DFT results

Calculations on AlCu (P4/mmm) with r²SCAN yield an electrons per atom (filled shells, Cu 3d) of 9.7, a band centre from the Fermi level (filled shells, Cu 3d) of -4.62 eV, an electrons per atom (filled shells, Al 3p) of 2.5 and a band centre from the Fermi level (filled shells, Al 3p) of -4.97 eV.

With r²SCAN, we obtain for SnPd6Nb (P4/mmm) a volume of 16 Å³ per atom.

Calculations on NiSiTe (Pca21) with r²SCAN yield a shear modulus of 65.0 GPa, a Young's modulus of 162 GPa, a Poisson ratio of 0.24, a density of 6.72 g/cm³, a hydrostatic bulk modulus of 105 GPa and a universal anisotropy index of 0.54.

Calculations on SrBa2SeO6 (Fm-3m) with HSE yield a calculated band gap of 4.6 eV.

Calculations on Zn2Pd2Zr2Mg (C2/m) with r²SCAN yield a mean Bader basin volume (Mg) of 5.9 Å³, a mean Bader basin volume (Zr) of 15.8 Å³, a mean Bader basin volume (Pd) of 25.2 Å³ and a mean Bader basin volume (Zn) of 16.9 Å³.

Calculations on ordered Mg2.5Zn0.5PdIn (P4/mbm) with r²SCAN yield an electrons per atom (filled shells, In 5p) of 3.0 and a band centre from the Fermi level (filled shells, In 5p) of -2.71 eV.

Calculations on K5AtO6 (C2/m) with r²SCAN yield a field gradient Vzz (At) of -2.97 ×10²¹ V/m² and a field gradient's asymmetry (At) of 0.31.

Calculations on GaCo14Fe (Cmmm) with r²SCAN yield a states at the Fermi level of 0.77 per eV per atom.

Calculations on Al4Fe3 (C2/m) with r²SCAN yield a mean Bader charge (Fe) of -1.78 e and a mean Bader charge (Al) of 1.34 e.

Calculations on Ga7CuBa2 (P-4m2) with r²SCAN yield a nearest neighbours (Cu–Ga) of 2.59 Å, a nearest neighbours (Ga–Ga) of 2.59 Å and a nearest neighbours (Ba–Ga) of 3.42 Å.

Calculations on Ir2NbMg (P4/mmm) with r²SCAN yield a states at the Fermi level of 0.68 per eV per atom.

With r2SCAN+rVV10 shifted to the HSE06 gap, we obtain for C10H10N2NiS8 (P21/c) a refractive index at 589 nm (along b) of 1.88, a refractive index at 589 nm (perpendicular to the ab plane) of 1.91 and a refractive index at 589 nm (along a) of 2.45.

With r2SCAN+U, we obtain for Ba2SrPuO6 (P21/c) an electrons per atom (filled shells, O 2p) of 4.9 and a band centre from the valence band top (filled shells, O 2p) of -2.36 eV.

Calculations on ZnRhNb (Imm2) with r²SCAN yield an electrons per atom (filled shells, Nb 4d) of 4.5, a band centre from the Fermi level (filled shells, Nb 4d) of -2.58 eV, an electrons per atom (filled shells, Rh 4d) of 8.4, a band centre from the Fermi level (filled shells, Rh 4d) of -2.99 eV, an electrons per atom (filled shells, Zn 3d) of 9.9 and a band centre from the Fermi level (filled shells, Zn 3d) of -7.67 eV.

Calculations on SnLa6P2Te3 (C2/m) with r2SCAN+rVV10 yield an electrons per atom (filled shells, La 5d) of 2.0, an electrons per atom (filled shells, La 4f) of 0.2, a band centre from the Fermi level (filled shells, La 4f) of -2.08 eV, an electrons per atom (filled shells, Sn 5s) of 1.3, a band centre from the Fermi level (filled shells, Sn 5s) of -6.81 eV and an electrons per atom (filled shells, Sn 5p) of 3.0.

Calculations on ScMg2Ag3 (P4/mmm) with r²SCAN yield a unscreened plasma energy of free electrons of 6.02 eV, a lowest plasmon of 9.80 eV, a plasmonic quality −ε1/ε2 at 633 nm of 0.73, a sunlight absorbed by an opaque piece of 28 %, a daylight through a 10 nm film of 36 % and a width of hyperbolic range of 0.00 eV.

With r2SCAN+U, we obtain for K2NaCeCl6 (P21/c) a mean Bader basin volume (K) of 22.2 Å³, a mean Bader basin volume (Na) of 9.3 Å³, a mean Bader basin volume (Ce) of 19.9 Å³ and a mean Bader basin volume (Cl) of 36.9 Å³.

Calculations on K2Ge3Br8 (C2/m) with HSE yield a calculated band gap of 3.4 eV.

Calculations on ZnAu3Sr (I4mm) with r²SCAN yield a wavelength (dip in reflectance) of 700 nm and a reflectance (dip in reflectance) of 65 %.

Calculations on Ba2Pd6SnGe (C2/m) with r²SCAN yield a states at Fermi level with spin-orbit coupling of 0.43 per eV per atom.

With r²SCAN, we obtain for aravaipaite (Pb3AlF9·H2O) (P-1) a bulk modulus of 56 GPa.

Calculations on ordered CuIn0.5Al0.5SeS (P1) with HSE yield a calculated band gap of 1.7 eV.

Calculations on Sn2TlLiBr6 (R3) with r2SCAN with spin–orbit coupling yield a r2SCAN gap with the coupling of 1.86 eV.

With r2SCAN+rVV10 shifted to the HSE06 gap, we obtain for C12H10Cl2HgN2 (P-1) a refractive index at long wavelengths of 1.96, an electronic permittivity of 3.86, a refractive index at 589 nm of 2.10, a birefringence at long wavelengths of 0.578, a birefringence at 589 nm of 0.793 and an onset of direct absorption at 1 per μm of 2.95 eV.

With r2SCAN+rVV10, we obtain for Tl3SbS3 (R3m) an electrons per atom (filled shells, S 3p) of 4.6 and a band centre from the valence band top (filled shells, S 3p) of -2.04 eV.

Calculations on Mn3PtTe8 (R-3m) with r2SCAN+rVV10 yield an energy of formation of -0.4 eV per atom.

Calculations on Ni2NdGe2 (I4/mmm) with r²SCAN yield a unscreened plasma energy of free electrons of 4.81 eV, a least unscreened plasma energy over polarisations of 4.38 eV, a lowest plasmon of 15.72 eV, a sunlight absorbed by an opaque piece of 47 %, a daylight through a 10 nm film of 40 % and a width of hyperbolic range of 0.00 eV.

Calculations on SnLa3O (Imm2) with r2SCAN+rVV10 yield a plasma frequency of 2.71 eV, a rms Fermi velocity of 3.08 ×10⁵ m/s, a resistivity times mean free path of 22.5 ×10⁻¹⁶ Ω m², a lowest plasma frequency of 2.38 eV, a highest plasma frequency of 3.08 eV and a resistivity times mean free path along best axis of 17.0 ×10⁻¹⁶ Ω m².

With r²SCAN, we obtain for PtRuMnV (Pmmm) a site moments (V) of -1.31 μB, a site moments (Mn) of 3.64 μB, a site moments (Ru) of 0.62 μB and a site moments (Pt) of 0.09 μB.

With r²SCAN, we obtain for Rb2PdF6 (P63mc) an electron mass (in the ab plane) of 6.0 m_e.

With r2SCAN+rVV10, we obtain for Rb3BaMg2Cl9 (P-3m1) a mean electron mass of 0.54 electron masses.

Calculations on Sn4BiTeSe2 (P2/m) with r2SCAN+rVV10 yield a states at Fermi level with spin-orbit coupling of 0.43 per eV per atom.